Computed values

According to hybrid DFT (HSE06), tetragonal PbTiO3 (space group P4mm) (+2% uniaxial strain along [100]) has a computed band gap of 3.01 eV.
According to BEEF-vdW, 1T-SiTe₂ (uniaxially strained by +2% along [112̄0], zero transverse strain) has a computed band gap of 0.00 eV.
At the DFT (r2SCAN) level, Au₃In₄ (space group #166) shows a computed band gap of 0.00 eV.
At the hybrid DFT (HSE06) level, Mg₄Se₂Te₃Zn (space group #119) shows a computed band gap of 2.50 eV.
According to optB88-vdW, Pd₃V (space group #221) (ε_biax = +2.4% in the (111) plane, all other strains zero) (remark: not the ground state) has a computed band gap of 0.00 eV.
At the PBEsol+D3(BJ) level, AlAsInP (space group #160) (biaxial ε_∥ = -0.5%, (0001) plane) shows a computed band gap of 1.30 eV.
At the GW (G0W0@r2SCAN) level, F₂HgTl₂ (space group #139) shows a computed band gap of 2.22 eV.
At the DFT-PBEsol level, CuLaRhY (space group #38) shows a computed band gap of 0.00 eV.